Computed values

Q: What does PBEsol+DMFT give for Ca-site Co in cubic CaSiO3 perovskite (12.5% Co-doped)?
A: The largest lasting moment of a d shell in the paramagnet is 2.944 μB and the largest instantaneous moment of a d shell is 2.953 μB.

Task: estimate the PBEsol+DMFT result for Br1 Nb2 Pt2 S7 in P3m1 (intermediate pair).
Answer: largest lasting moment of a d shell in the paramagnet 0.201 μB and largest instantaneous moment of a d shell 1.680 μB

Q: What does PBEsol+DMFT give for Fe2 Mn1 Ni1 in P3m1?
A: The largest lasting moment of a d shell in the paramagnet is 3.177 μB and the largest instantaneous moment of a d shell is 3.441 μB.

Task: estimate the PBEsol+DMFT result for Cr-site Sb (site 2 of 2) in Au1 C2 Cr4 Ge1 in P-6m2 (substitution level 1/16) (remark: doubtful: the result may owe much to the strain of another method's geometry).
Answer: largest lasting moment of a d shell in the paramagnet 1.828 μB and largest instantaneous moment of a d shell 2.642 μB